Formula  System  Theory  Remark  Smallest bonded Hf–O distance [Å]  Length of the longest hafnium–oxygen bond [Å]  Bond length d(Hf-H) [Å]
HfO2(001) (monoclinic, clean surface)  surface Hf atom (bonded to 4 O and H; 0.9 Å below the adsorbate-free surface's top heavy atom) beside intact adsorbed B2H6, at a coverage of 0.95/nm²  r²SCAN+rVV10  the surface is metastable, as it has a lower form; at best metastable, as a reacted form is lower; a bond of the surface opens  1.90  2.08  2.20